r2SCAN+U gives beta-VO(SO4) (space group Pnma) a K_0 of 63 GPa.